We ran ωB97X-D3(BJ) on the gas-phase protolysis Ru(dmpd)2 + N2H4 → Ru(NH2NH)(dmpd) + Hdmpd (Hdmpd: 2,4-dimethyl-1,3-pentadiene, dmpd: 2,4-dimethylpentadienyl) and found that its length of the new ruthenium–nitrogen bond in the first reaction product is 1.95 Å, its Mayer bond order (MBO) of the newly formed Ru–N bond in the first product is 1.17, its Hirshfeld stockholder charge on the first product's ruthenium atom is 0.34 e, its distance between the newly bonded H and C atoms in the second product is 1.10 Å and its Mayer bond order (MBO) of the newly formed H–C bond in the second product is 0.96.